Within r²SCAN ΔSCF, a Ga atom (neighbours O at 1.84, 1.86 and 1.89 Å; H at 1.59 Å; nearest metal Ga at 3.06 Å; 1.59 Å from the defect) at an O vacancy holding one H (charge -1; as H on metal; the missing O was bonded to 1 In and 3 Ga; nearest metals Ga at 1.8 Å, Ga at 2.0 Å, In at 2.5 Å, Ga at 2.5 Å and Ga at 3.1 Å) in a-InGaZnO (In:Ga:Zn = 1:4:1) (remark: not checked against measurements; a learned potential made the glass; metals trap two of the electrons, and in HSE06 such forms are almost never as stable as charge +1; without the cell's charged background, about 0.2 eV higher per unit of positive charge) is found to have a Ga 2p BE shift vs. mean Ga BE of the defect-free film of -0.11 eV.
A metal with a share of the trapped electrons at an O vacancy holding one H (charge -1; with two electrons trapped on metals) in amorphous In-Ga-O with In:Ga = 3:1 was studied in r²SCAN ΔSCF (remark: not checked against measurements; a learned potential made the glass; without the cell's charged background, about 0.2 eV higher per unit of positive charge; most sites may ionize in a larger cell; some sites aren't minima in HSE06; some sites include a lasting rearrangement of the glass; most sites are probably less stable than at charge +1), where its mean Ga 2p core-level binding-energy shift over 8 Ga sites (relative to the Ga mean in the defect-free film) equals -0.47 eV, its ΔE$_B$(Ga 2p) relative to the Ga average in the defect-free film (minimum of 8 Ga sites) equals -0.77 eV, its ΔBE(Ga 2p) relative to the Ga mean in the defect-free film (max of 8 Ga sites) equals -0.09 eV, its mean In 3d core-level binding-energy shift over 25 In sites (relative to the In mean in the defect-free film) equals -0.44 eV, its ΔE$_B$(In 3d) relative to the In average in the defect-free film (minimum of 25 In sites) equals -0.79 eV and its ΔBE(In 3d) relative to the In mean in the defect-free film (max of 25 In sites) equals 0.25 eV.
Within LAK ΔSCF on r²SCAN geometries, a Ga atom (neighbours O at 1.83, 1.83 and 1.88 Å; H at 1.62 and 2.17 Å; nearest metal Ga at 3.05 Å; 1.62 Å from the defect) at an O vacancy holding two H (charge 0; as two H on metals; the missing O was bonded to 3 Ga; nearest metals Ga at 1.7 Å, Ga at 1.9 Å, Ga at 2.3 Å, Ga at 3.3 Å and Ga at 3.4 Å) in amorphous Ga-Zn oxide (Ga:Zn = 5:1) (remark: not checked against measurements; a learned potential made the glass) is found to have a Ga 2p BE shift vs. mean Ga BE of the defect-free film of 0.21 eV.
O$_{\mathrm{i}}$-Zr$_{\mathrm{Ga}}$ in β-Ga$_2$O$_3$ (charge +1, on the Ga site with 6 O at 1.94 to 2.07 Å and the O site with 3 Ga at 1.84 to 1.94 Å, atom: Ga with 5 O at 1.82 to 2.05 Å, 2.1 Å from the defect) was studied in HSE06 ΔSCF on r²SCAN geometries (remark: such values missed their lab check, which had only other elements), where its Ga 2p BE shift referenced to the same crystallographic site in the pristine host equals 0.82 eV and its Ga 2p core-level shift with respect to the site-averaged pristine bulk value equals 0.86 eV.
O on P's site next to Si on Ga's site in zinc-blende GaP [F-43m] (charge 0, atom: Ga with 1 O at 1.97 Å and 3 P at 2.33 to 2.45 Å, 2.0 Å from the defect) was studied in PBEsol ΔSCF on r²SCAN geometries (remark: such values missed their lab check, which had only other elements; one k-point can split like atoms by about 0.3 eV), where its Ga 2p core-level shift relative to the perfect crystal equals 0.33 eV.
Within r²SCAN ΔSCF, a Ga atom (with a share of the trapped electrons; neighbours O at 1.86, 1.87 and 1.89 Å; nearest metal Ga at 2.62 Å; 1.69 Å from the defect) at an O vacancy (charge 0; the missing O was bonded to 3 Ga and 1 Zn; nearest metals Ga at 1.6 Å, Ga at 1.7 Å, Ga at 2.1 Å, Zn at 2.4 Å and Ga at 3.1 Å) in amorphous Ga-Zn oxide (Ga:Zn = 1:2) (remark: not checked against measurements; a learned potential made the glass) is found to have a Ga 2p BE shift vs. mean Ga BE of the defect-free film of -0.28 eV.
Within LAK ΔSCF on r²SCAN geometries, a Ga atom (with a share of the trapped electrons; neighbours O at 1.86, 1.88 and 2.03 Å; nearest metal Ga at 2.39 Å; 1.89 Å from the defect) at an O vacancy (charge 0; the missing O was bonded to 3 Ga; nearest metals Ga at 1.4 Å, Ga at 1.9 Å, Ga at 2.7 Å, Zn at 3.2 Å and Ga at 3.5 Å) in amorphous Ga-Zn-O with Ga:Zn = 2:1 (remark: not checked against measurements; a learned potential made the glass) is found to have a Ga 2p BE shift vs. mean Ga BE of the defect-free film of -0.68 eV.
Within r²SCAN ΔSCF, a Ga atom (neighbours O at 1.88, 1.92, 1.93 and 1.94 Å; H at 1.69 Å; nearest metal Ga at 2.80 Å; 1.69 Å from the defect) at an O vacancy holding one H (charge +1; as H on metal; the missing O was bonded to 4 Ga; nearest metals Ga at 1.9 Å, Ga at 2.1 Å, Ga at 2.5 Å, Ga at 2.7 Å and Ga at 3.0 Å) in amorphous In-Ga-O with In:Ga = 1:5 (remark: not checked against measurements; a learned potential made the glass; the structure isn't a minimum in HSE06; includes a lasting rearrangement of the glass; without the cell's charged background, about 0.2 eV higher per unit of positive charge) is found to have a Ga 2p BE shift vs. mean Ga BE of the defect-free film of -0.09 eV.
A Ga atom (neighbours O at 1.92, 1.94, 2.00 and 2.01 Å; H at 1.56 Å; nearest metal Ga at 2.89 Å; 1.56 Å from the defect) at interstitial H (charge -1; as H on metal; nearest metals Ga at 1.6 Å, In at 2.5 Å, Ga at 2.7 Å, Ga at 2.8 Å and In at 3.5 Å) in amorphous In-Ga-O with In:Ga = 1:2 was studied in HSE06 ΔSCF on r²SCAN geometries (remark: not checked against measurements; a learned potential made the glass; usually not the lowest form at this charge; includes a lasting rearrangement of the glass; without the cell's charged background, about 0.2 eV higher per unit of positive charge), where its Ga 2p BE shift vs. mean Ga BE of the defect-free film equals -0.50 eV.
Within r²SCAN ΔSCF, a Ga atom (neighbours O at 1.81, 1.87, 1.87 and 1.93 Å; nearest metal Zn at 2.99 Å) in a-InGaZnO (In:Ga:Zn = 1:2:1) (pristine, quenched model 7) (remark: not checked against measurements; a learned potential made the glass) is found to have a Ga 2p BE shift vs. mean Ga BE of the defect-free film of 0.24 eV.
Within HSE06 ΔSCF on r²SCAN geometries, a Ga atom (with a share of the trapped electrons; neighbours O at 1.87, 1.92 and 1.93 Å; nearest metal Ga at 2.50 Å; 1.6 Å from the defect) at an O vacancy with one H 2.2 Å away (charge -1; as H on metal; the missing O was bonded to 3 Ga; the metals nearest to the vacant site are Ga at 1.6 Å, Ga at 1.6 Å, Ga at 2.5 Å, Ga at 3.2 Å and Ga at 3.3 Å) in a-InGaZnO (In:Ga:Zn = 1:3:2) (remark: not checked against measurements; a learned potential made the glass; metals trap two of the electrons, and in HSE06 such forms are almost never as stable as charge +1; without the cell's charged background, about 0.2 eV higher per unit of positive charge) is found to have a Ga 2p BE shift vs. mean Ga BE of the defect-free film of 0.05 eV.